Computed values

Calculations on the neutral iron vacancy (V_Fe) in tetragonal Ni9FeZr2 (space group P4/mmm) (48-site supercell) with r2SCAN+rVV10 yield a density of states within about 0.4 eV of the Fermi level of 0.460 states/eV per atom, a spin polarisation near the Fermi level of -46.41 %, a net spin moment of the cell of 18.16 μB and a largest spin moment on one atom of 3.322 μB. Calculations on a substitutional platinum impurity at the palladium site (Pt_Pd) in B2 AlPd (sublattice concentration 1/16) with optB86b-vdW yield a density of states within about 0.4 eV of the Fermi level of 0.336 states/eV per atom. With r2SCAN+SOC, we obtain for a neutral Pt vacancy in W3Ru3Pt2 (space group Pmmm) (32-atom cell) a density of states within about 0.4 eV of the Fermi level of 0.652 states/eV per atom. With r2SCAN+rVV10+SOC, we obtain for a substitutional tin impurity at the iridium site (Sn_Ir) in A15 IrCr3 (sublattice concentration 1/8) a density of states within about 0.4 eV of the Fermi level of 1.180 states/eV per atom. With N12, we obtain for the neutral platinum vacancy (V_Pt) in rhombohedral Ga8Pt6Si (space group R-3) (30-site supercell) a density of states within about 0.4 eV of the Fermi level of 0.260 states/eV per atom. With DFT-PBEsol, we obtain for a substitutional bismuth impurity at the germanium site (Bi_Ge) (5-fold site) in tetragonal PtBaGe3 (space group I4mm) (sublattice concentration 1/15) a density of states within about 0.4 eV of the Fermi level of 0.330 states/eV per atom. Calculations on a neutral selenium antisite on the silver site (Se_Ag) (site 1 of 2) in tetragonal AlCuAg2Se4 (space group I-4) (32-site supercell) with r2SCAN+D3(BJ)-ATM yield a density of states within about 0.4 eV of the Fermi level of 0.553 states/eV per atom. Calculations on orthorhombic NiMgSi (space group Pnma) with rMS-RPBEl yield a density of states within about 0.4 eV of the Fermi level of 0.354 states/eV per atom. With optB88-vdW, we obtain for the neutral lanthanum vacancy (V_La) in tetragonal Ir2Ta2La (space group I4/mmm) (25-site supercell) a density of states within about 0.4 eV of the Fermi level of 0.620 states/eV per atom. Calculations on a neutral rhodium antisite on the antimony site (Rh_Sb) (site 2 of 3) in tetragonal AgRh3Sr2Sb4 (space group P-4m2) (30-site supercell) with DFT-r2SCAN yield a density of states within about 0.4 eV of the Fermi level of 0.610 states/eV per atom. With DFT (LDA), we obtain for tetragonal AuAgRh2Ba4N2 (space group I4/mmm) a density of states within about 0.4 eV of the Fermi level of 0.379 states/eV per atom and an energy of mixing from Ba2RhAgN and Ba2RhAuN in the P4/mmm structure of -0.343 meV/atom. With DFT-r2SCAN, we obtain for a substitutional arsenic impurity at the aluminum site (As_Al) (site 3 of 3) in hexagonal Al5W (space group P6_322) (10% As doping) a density of states within about 0.4 eV of the Fermi level of 0.283 states/eV per atom. Calculations on a substitutional silver impurity at the zinc site (Ag_Zn) in cubic ZnAu7 (space group Fm-3m) (sublattice concentration 1/4) with DFT-PBEsol yield a density of states within about 0.4 eV of the Fermi level of 0.304 states/eV per atom. With HISS, we obtain for a substitutional gallium impurity at the aluminum site (Ga_Al) (next to 6 Al, 4 Ni and 4 Ru) in tetragonal Al3NiRhRu (space group P4mm) (sublattice concentration 1/12) a density of states within about 0.4 eV of the Fermi level of 0.170 states/eV per atom. With AM05, we obtain for a neutral Si interstitial in Y3AuAl3Si2 (space group P31m) (27-atom cell) a density of states within about 0.4 eV of the Fermi level of 0.423 states/eV per atom. Calculations on a neutral Rh vacancy in Rh2Cu5 (space group P-1) (28-atom cell) with optPBE-vdW yield a density of states within about 0.4 eV of the Fermi level of 0.877 states/eV per atom.